Crystal	System	Method	Remark	Bond dissociation energy at 0 K [eV]
gas-phase dissociation Cu(acac)(SMe2) → Cu(SMe2) + acac	acac: acetylacetonato	B2GP-PLYP-D3(BJ)//ωB97X-D3(BJ)	not checked against measurements	4.37